Task: estimate the AFQMC on the volume (against r2SCAN) result for antifluorite Mg2Ge (space group No. 225).
Answer: AFQMC volume correction -0.2 %

Q: What does r2SCAN+U give for Ti3V10O16 (space group P1) (remark: the magnetic order is undecided)?
A: The maximum local magnetic moment is 2.18 Bohr magnetons and the saturation magnetization is 0.00 T.

Task: estimate the r2SCAN+U result for Zn5FeScO8 (space group R3m).
Answer: mass density 5.27 g/cm³ and E_compound − E_competing phases 15 meV atom⁻¹

Q: What does r2SCAN+rVV10 give for Bi2Sb3P3 (space group C2/m)?
A: The formation energy is 0.07 eV/atom.

Task: estimate the r2SCAN meta-GGA result for FeCo2RhPd2 (space group Amm2).
Answer: bulk modulus 188 GPa

Task: estimate the r2SCAN meta-GGA result for triclinic Pt2GaB2 (space group No. 2).
Answer: atomic volume 12.1 A^3/atom

Task: estimate the r2SCAN+rVV10 result for La2Yb2Te5 (space group Pnma) (remark: the magnetic order is undecided).
Answer: maximum local magnetic moment 0.10 Bohr magnetons, saturation magnetization 0.00 T and magnitude of the spin polarisation P at the Fermi energy 63 %

Task: estimate the r2SCAN meta-GGA result for cubic La4Nb6O19 (space group No. 197) (remark: the magnetic order is undecided).
Answer: magnetization M 0.07 μ_B/atom

Q: What does r2SCAN meta-GGA give for tetragonal CsN3 (space group No. 140)?
A: The mass density is 3.33 g/cm³ and the cohesive energy of the solid is 3.95 eV/atom.
In experiments on it, the density is 3.5 g/cm³ (approximate).

Task: estimate the r2SCAN meta-GGA result for monoclinic Ag2OF (space group No. 10).
Answer: atomic volume 14.2 A^3/atom

Q: What does r2SCAN meta-GGA give for monoclinic Tc4Os3Al (space group No. 12)?
A: The formation energy is -0.15 eV/atom.

Task: estimate the r2SCAN+U result for monoclinic CsCuCoF6 (space group No. 15).
Answer: formation energy -2.33 eV/atom